{"formula": "tetragonal B2AsP", "sg": "I-42d, tetragonal", "case": "temperature: 300", "xc": "HSE06", "lattice thermal conductivity in its best direction at 300 K by the Boltzmann equation in HSE06 [W/(m K)]": 298.38, "mean lattice thermal conductivity with one isotope of each element at 300 K by the Boltzmann equation in HSE06 [W/(m K)]": 312.17, "share of the heat-carrying phonons' scattering that is by four-phonon collisions at 300 K by the Boltzmann equation in HSE06 [%]": 3.4, "free path beyond which half of the heat is carried at 300 K by the Boltzmann equation in HSE06 [nm]": 811.7, "lattice thermal conductivity along a at 300 K by the Boltzmann equation in HSE06 [W/(m K)]": 298.38, "lattice thermal conductivity along b at 300 K by the Boltzmann equation in HSE06 [W/(m K)]": 298.38}